First-principles data

crystal	space group	system	functional	remark	result
TaZr2Si2	P4/mbm, tetragonal	-	LDA	-	D(E) averaged from about 0.4 eV below to about 0.4 eV above E_F 0.461 states/eV per atom
Zn2PdF6	P-31m, trigonal	neutral interstitial Xe, vs. pure elements, 27 atoms/cell	SG4	doubtful: it includes the strain energy of another functional's geometry	defect formation enthalpy ΔH_f 2.9 eV
PbFAt	-	2D sheet	r2SCAN	-	electron affinity 4.1 eV
Ru2O5	C2/c	C substituting for O (site 3 of 3), 1 in 20	r2SCAN	-	substitution energy 4.4 eV
Sr2PtH4	I4/mmm	neutral Pt vacancy, 35-atom cell	B3LYP	-	calculated max. energy gap near E_F 2.691 eV; calculated HOMO-LUMO gap 2.691 eV
Pd2Ca2Sr	P4/mbm, tetragonal	neutral Pd monovacancy, vs. pure elements, 30 atoms/cell	HSE06	doubtful: it includes the strain energy of another functional's geometry	defect formation enthalpy ΔH_f 1.7 eV
Al5P2AsSb2	Imm2	(100) surface, 4.1 Å film	TASK	-	E_vac − E_VBM 5.9 eV
WNb(010) surface	Cmmm, orthorhombic	6.8 Å thick layer	WC	doubtful: it includes the strain energy of another functional's geometry	surface energy 3.0 J/m²
nickel carbide (Ni3C)	P6_322, hexagonal	(11-20) face, 6.8 Å thick layer	PBEsol	-	surface energy 2.6 J/m²
SnWS2Se2	Cm, monoclinic	-	rVV10	-	volume per atom 24 Å³ per atom
ZnCd5STe5	Pmm2, orthorhombic	neutral Cd self-interstitial, simulation box of 24 atoms	r2SCAN	-	max. atomic spin moment m_s 0.021 Bohr magnetons
2H-zinc(II) selenide	-	Si dopant on a Zn site, sublattice concentration 1/18	HSE06	-	unit cell dimension a 4.031 angstrom; lattice parameter c 6.687 angstrom; ⟨d_NN⟩ (dopant site, 4-fold coordination) 2.637 angstrom; relative change in mean atomic volume 1.469 %
PtTe2	P-3m1	Ge substituting for Pt, 1 in 9	r2SCAN	-	substitution energy 1.3 eV
Ga2BaGe2(010) surface	Cmcm, orthorhombic	10.7 Å thick layer	PET-MAD-S 1.6 (machine-learned potential)	-	surface energy 0.8 J/m²
CaTi2O4-type magnesium aluminum oxide	-	Ta dopant on a Mg site, sublattice concentration 1/10	HSE06	-	unit cell dimension a 2.802 angstrom; b 9.198 angstrom; lattice parameter c 9.345 angstrom; ⟨d_NN⟩ (dopant site, 6-fold coordination) 2.208 angstrom; relative change in mean atomic volume 1.358 %
Nb8Ge	Fmmm	(010) surface, 9.7 Å film	HSE06	-	calculated E_gap 0.0 eV